Ir(100) slab with a NH3 adsorbate layer, in-plane cell area 1.19 nm² by harmonic free energies on RPBE//rev-vdW-DF2 (remark: rough, and ignores reactions) => coverage in equilibrium with 10 Pa of NH3 at 200 °C 0.0 per nm², coverage in equilibrium with 10 Pa of NH3 at 300 °C 0.0 per nm², coverage in equilibrium with 10 Pa of NH3 at 400 °C 0.0 per nm²
NH3 adlayer on the Al-terminated Ni2Al3 (10-11) facet, in-plane cell area 1.21 nm² by harmonic free energies on RPBE//rev-vdW-DF2 (remark: not checked against measurements; rough, and ignores reactions) => coverage in equilibrium with 10 Pa of NH3 at 200 °C 0.0 per nm², coverage in equilibrium with 10 Pa of NH3 at 300 °C 0.0 per nm², coverage in equilibrium with 10 Pa of NH3 at 400 °C 0.0 per nm²